hybrid DFT (HSE06) predicts that Fe2P2O7(010) (P2_1/c) (9.8 Å film) has an electron affinity of 2.41 eV.

r²SCAN+D3(BJ) gives a 2D sheet of ordered Hf0.5Ti0.5SSe (C2/m) (2 layers) an electron affinity of 5.56 eV.

N12-SX predicts that Cs2MgSnTe4(100) (I-42m) (9.0 Å film) has an electron affinity of 3.27 eV.

DFT (r2SCAN) predicts that a (11-20) film of MgLa2HfO6 (about 11 Å thick, with S for the outermost O) has an electron affinity of 3.75 eV.

DFT (r2SCAN) gives InSeO3F(100) (P2_1/m) (8.4 Å film) an electron affinity of 4.70 eV.

DFT (r2SCAN) gives Y substituting for Sc in a sheet of ScSe2 (1 in 12) an electron affinity of 4.36 eV.

HISS gives Mg2CdTe3(010) (Cc) (20.5 Å film) an electron affinity of 3.36 eV.

DFT (PBEsol) predicts that double perovskite MgLa2ZrO6(010) (11.5 Å film) has an electron affinity of 2.10 eV.